DFT results

| Crystal | System | Theory | Remark | Vertical emission energy if radiative (electron capture at charge +1) [eV] | Vertical photoionization energy (electron release from charge 0) [eV] | Vertical emission energy if radiative (hole capture at charge 0) [eV] | Vertical photoionization energy (hole release from charge +1) [eV] |
|---|---|---|---|---|---|---|---|
| GaN (gallium nitride) | Ge_Ga–Mn_Ga complex, net spin 4 μB at charge +1 and 5 μB at charge 0 | DFT (r2SCAN) | such energies were too low in their lab check | 0.72 | 1.91 | 0.45 | 1.65 |